DFT results

When BaTiO2S (Pm) (-2.4% uniaxial strain along [010]) is calculated with PBE, the calculated electronic band gap is 1.76 eV.
We ran PBE on Au2HgGeS4 (I-42m, #121) and found that its calculated electronic band gap is 0.00 eV.
When In5P2AsBi2 (Cm, #8) is calculated with PBEsol, the calculated electronic band gap is 0.00 eV.
We ran mBJ on ordered Sn0.75Ge0.25O2 (R-3, #148) and found that its calculated electronic band gap is 2.57 eV.
When SnPbGe2 (Pmn21, #31) (-3% biaxial (001) strain at constant perpendicular cell length) is calculated with r2SCAN, the calculated electronic band gap is 0.00 eV.
When InB6P2Sb5 (R3m, #160) is calculated with LDA, the calculated electronic band gap is 0.00 eV.
When alpha-WSi2 (biaxially strained by -1% in the (001) plane) is calculated with PBEsol, the calculated electronic band gap is 0.00 eV. In the lab, WSi2 (hexagonal, P6222) shows a band gap of 0.4 eV (film, from temperature dependence of resistivity, resistivity versus temperature).
We ran PBEsol on TiSO5 (Pnma, #62) (uniaxial strain ε = +1% along [010]) and found that its calculated electronic band gap is 2.20 eV.
When NbSn2S6 (P-3m1) (at 2 GPa) is calculated with LDA, the calculated electronic band gap is 0.00 eV.
When 1T-HfSe2 (P-3m1, #164) is calculated with LDA (remark: doubtful: the gap is so narrow that the bands may be crossed or inverted), the calculated electronic band gap is 0.14 eV. In experiments on it, the band gap is 1.1 eV.
We ran PBE+SOC on ordered InP0.5As0.25Sb0.25 (P-42m, #111) and found that its calculated electronic band gap is 0.00 eV.
When FePtNi6 (Cmcm, #63) (+1.5% biaxial (010) strain at constant perpendicular cell length) is calculated with PBE, the calculated electronic band gap is 0.00 eV.